Pb2HgO2I2 (C2/m, monoclinic) / DD-r²SCANH with spin-orbit coupling / excess of the least direct gap over the band gap by DD-r2SCANH 0.29 eV
CuGePS (Pca2_1, orthorhombic) / DD-r²SCANH with spin-orbit coupling / excess of the least direct gap over the band gap by DD-r2SCANH 0.28 eV
TiSn15H64 (P1, triclinic) / DD-r²SCANH with spin-orbit coupling / excess of the least direct gap over the band gap by DD-r2SCANH 0.03 eV
CuMgVO4 (Cmcm) / DD-r²SCANH with spin-orbit coupling / excess of the least direct gap over the band gap by DD-r2SCANH 0.19 eV
Cs2SnO12H6 (cesium hexahydroperoxostannate) (P-3, trigonal) / DD-r²SCANH with spin-orbit coupling / excess of the least direct gap over the band gap by DD-r2SCANH 0.02 eV
SrSi2 (Pnma) / DD-r²SCANH with spin-orbit coupling / excess of the least direct gap over the band gap by DD-r2SCANH 0.19 eV
NaV3O8 (sodium trivanadate) (P2_1/m, monoclinic) / DD-r²SCANH / excess of the least direct gap over the band gap by DD-r2SCANH 0.17 eV
InB3O6 (R3) / DD-r²SCANH with spin-orbit coupling / excess of the least direct gap over the band gap by DD-r2SCANH 0.18 eV
NaPaO3 (Pm-3m) / DD-r²SCANH with spin-orbit coupling / excess of the least direct gap over the band gap by DD-r2SCANH 0.00 eV
MgZnO2 (P3m1) / DD-r²SCANH with spin-orbit coupling / excess of the least direct gap over the band gap by DD-r2SCANH 0.00 eV
Sr2Ga2F10·H2O (Cmce) / DD-r²SCANH with spin-orbit coupling / excess of the least direct gap over the band gap by DD-r2SCANH 0.00 eV
ZnTiF6 (R-3) / DD-r²SCANH with spin-orbit coupling / excess of the least direct gap over the band gap by DD-r2SCANH 0.03 eV
margarosanite (Ca2PbSi3O9) / DD-r²SCANH with spin-orbit coupling / excess of the least direct gap over the band gap by DD-r2SCANH 0.00 eV
AgAl5S8 (F-43m, cubic) / DD-r²SCANH with spin-orbit coupling / excess of the least direct gap over the band gap by DD-r2SCANH 0.01 eV
β-MgMoO4 (C2/m) / DD-r²SCANH with spin-orbit coupling / excess of the least direct gap over the band gap by DD-r2SCANH 0.05 eV
CsTbS2 (P6_3/mmc, hexagonal) / DD-r²SCANH (remark: 4f levels left out) / excess of the least direct gap over the band gap by DD-r2SCANH 0.64 eV